Computed values

Compound, Space group, Case, Theory, Remark, E_form [eV]
HgZn2S3, "R3, no. 146", "neutral antisite zinc on the mercury sublattice (Zn_Hg) (site 1 of 2), 24-atom cell, chemical potentials of the pure elements", WC, doubtful: it includes the strain energy of another functional's geometry, -1.26
ordered Ga0.375Al0.625As, "Pmm2, no. 25", "neutral antisite gallium on the aluminum sublattice (Ga_Al) (site 2 of 4), 64-atom cell, chemical potentials of the pure elements", LDA, doubtful: it includes the strain energy of another functional's geometry, 0.36
SrLaTeSe, "R3m, no. 160", "neutral vacant selenium site (Vac_Se), 28-atom cell, chemical potentials of the pure elements", PET-OMat-S (machine-learned potential), -, 4.71
FrAuSe, "Cmcm, no. 63", "neutral native gold interstitial (Au_i), 24-atom cell, chemical potentials of the pure elements", PET-MAD-S 1.6+D3(BJ) (machine-learned potential), doubtful: it relaxed to a cell whose proportions differ from the given one's by over 8%, 1.54
Ni3CuAl4, Im-3m, "neutral O interstitial, 32-atom cell, from the pure elements", GGA-PBEsol, -, -0.75
Sr2YS3, "P-3m1, no. 164", "neutral xenon interstitial defect (Xe_i), 24-atom cell, chemical potentials of the pure elements", r²SCAN+SOC, doubtful: it includes the strain energy of another functional's geometry, 7.99
Na4MoN2O2, P-1, "neutral O vacancy (4-fold site), 36-atom cell, from the pure elements", LDA, doubtful: it includes the strain energy of another functional's geometry, 5.26
SrY2Ag2Al7, "C2/m, no. 12", "neutral vacant silver site (Vac_Ag), 36-atom cell, chemical potentials of the pure elements", r²SCAN, -, 0.99
TiCoNi2Si2, "P21/m, no. 11", "neutral vacant nickel site (Vac_Ni) (4-fold site), 24-atom cell, chemical potentials of the pure elements", LDA, doubtful: it includes the strain energy of another functional's geometry, 1.98
Pb2CdSeTe2, P-3m1, "neutral Te-on-Pb antisite, 24-atom cell, from the pure elements", HSE, -, 1.49
Mg3AgIn, "Pm-3m, no. 221", "neutral vacant magnesium site (Vac_Mg) (14-fold site), 30-atom cell, chemical potentials of the pure elements", GGA-PBEsol, doubtful, 0.18
Zr3B4, "Immm, no. 71", "neutral hydrogen interstitial defect (H_i), 35-atom cell, B-rich growth conditions", HSE, doubtful: it includes the strain energy of another functional's geometry, -0.89
Y3NbRu4, "P4/mmm, no. 123", "neutral vacant yttrium site (Vac_Y) (14-fold site), 32-atom cell, chemical potentials of the pure elements", r²SCAN+SOC, doubtful: it includes the strain energy of another functional's geometry, 4.54
ordered Zr0.25Ti0.75Si0.875Ge0.125, "Cm, no. 8", "neutral vacant silicon site (Vac_Si) (site 3 of 5), 32-atom cell, chemical potentials of the pure elements", HSE, doubtful: it includes the strain energy of another functional's geometry, 2.99
TaAs2, "C2/m, no. 12", "neutral vacant arsenic site (Vac_As) (8-fold site), 36-atom cell, Ta-rich growth conditions", MS0, doubtful: it includes the strain energy of another functional's geometry, 2.50
TiWMn4, F-43m, "neutral Ti vacancy, 24-atom cell, from the pure elements", MS-B86bl, doubtful: it includes the strain energy of another functional's geometry, 3.87
La2MoO6, "P21/c, no. 14", "neutral native lanthanum interstitial (La_i), 36-atom cell, chemical potentials of the pure elements", GGA-PBEsol, doubtful: the cell isn't fully relaxed, -2.82
ordered Si0.5Ge0.4Sn0.1, "Cm, no. 8", "neutral antisite tin on the germanium sublattice (Sn_Ge) (next to 2 Ge, 1 Si and 1 Sn), 30-atom cell, chemical potentials of the pure elements", GGA-PBEsol, -, 0.33
La2AgCu3As4, "P-4m2, no. 115", "neutral vacant arsenic site (Vac_As) (site 3 of 3), 30-atom cell, chemical potentials of the pure elements", PET-OMat-S (machine-learned potential), -, 1.87
ordered Sn0.0625Si0.4375Ge0.5, "Amm2, no. 38", "neutral antisite tin on the silicon sublattice (Sn_Si) (site 2 of 4), 32-atom cell, chemical potentials of the pure elements", LDA, doubtful: it includes the strain energy of another functional's geometry, 0.13
ordered Cd0.5Hg0.5C2N2S2, "P1, no. 1", "neutral vacant nitrogen site (Vac_N), 28-atom cell, chemical potentials of the pure elements", GGA-PBEsol, doubtful: it relaxed to a cell whose proportions differ from the given one's by over 8%, 2.75
Ga4Al4N7P, "Cm, no. 8", "neutral antisite gallium on the aluminum sublattice (Ga_Al) (site 4 of 4), 32-atom cell, chemical potentials of the pure elements", MACE-MPA-0 (machine-learned potential), -, 1.78
BaMoO3, "R-3m, no. 166", "neutral vacant molybdenum site (Vac_Mo) (site 1 of 2), 30-atom cell, chemical potentials of the pure elements", AM05, doubtful: it includes the strain energy of another functional's geometry, 0.12
Ti4WIn3, "P4/mmm, no. 123", "neutral antisite indium on the tungsten sublattice (In_W), 32-atom cell, chemical potentials of the pure elements", GGA-PBEsol, -, 0.30
Mg2LaAg, "F-43m, no. 216", "neutral vacant magnesium site (Vac_Mg) (next to 4 Ag and 4 Mg), 64-atom cell, chemical potentials of the pure elements", PET-MAD-S 1.6 (machine-learned potential), -, 0.77
Mg5Sc4, "I4/mmm, no. 139", "neutral vacant magnesium site (Vac_Mg) (next to 6 Mg and 6 Sc), 27-atom cell, Sc-rich growth conditions", BEEF-vdW, doubtful: it includes the strain energy of another functional's geometry, 1.44
SiSn, P2/m, "neutral Sn vacancy (next to 3 Si and 1 Sn), 24-atom cell, Sn-rich", GGA-PBEsol, -, 0.68
ordered PtS0.5Se1.5, -, "neutral vacant selenium site (Vac_Se) (site 2 of 6) in a sheet, 36-atom cell, chemical potentials of the pure elements", TM, doubtful: it includes the strain energy of another functional's geometry, 2.02
Zr6MnS2, "P31m, no. 157", "neutral vacant sulfur site (Vac_S), 27-atom cell, chemical potentials of the pure elements", GGA-PBEsol, -, 4.62
Ba3Sr3Ca8, "P-1, no. 2", "neutral vacant calcium site (Vac_Ca) (next to 2 Ba, 6 Ca and 4 Sr), 28-atom cell, chemical potentials of the pure elements", MACE-MPA-0 (machine-learned potential), -, 0.89
CaZnGa3, "I-4m2, no. 119", "neutral antisite calcium on the zinc sublattice (Ca_Zn), 25-atom cell, chemical potentials of the pure elements", HSE, doubtful: it includes the strain energy of another functional's geometry, 1.31
Pt2Zn3Sn2, "P63/mmc, no. 194", "neutral vacant platinum site (Vac_Pt) (11-fold site), 42-atom cell, chemical potentials of the pure elements", PET-MAD-S 1.6 (machine-learned potential), -, 2.40